{"compound": "CaPdSi", "space_group": "P4/nmm", "method": "SCAN", "average volume per atom [Å3/atom]": 20.2}
{"compound": "Cd2GeS4", "space_group": "I-42m", "method": "r2SCAN", "hole eff. mass (directional harmonic avg.) [m₀]": 0.865}